DFT results

We ran HSE06 on RhZn2Al (space group I-4m2, tetragonal) and found that its softest optical mode frequency at q = 0 (negative if unstable) is 113.3 cm^-1.
We ran r2SCAN+D3(BJ)-ATM on LiLu2NbO6 (space group R3, rhombohedral) and found that its mean electronic dielectric constant ε_∞ is 4.022, its orientationally averaged refractive index in the long-wavelength limit is 2.006 and its linear birefringence (e-ray index minus o-ray index) is -0.063.
When In2Ga2Al3Sb7 (space group R3m) is calculated with r2SCAN (remark: doubtful: the gap is so narrow that the bands may be inverted), the electron effective mass is 0.04 m₀.
We ran LDA on Mg2CrSO8 (space group Amm2) and found that its volume per atom is 11 Å3/atom.